Computed values

sphalerite-type cadmium telluride, Si_i
functional: DD-RSH-CAM
distance from the Si atom to its nearest neighbour, Te (charge +2): 2.78 Å
distance from the Si atom to its nearest neighbour, Cd (charge 0): 2.47 Å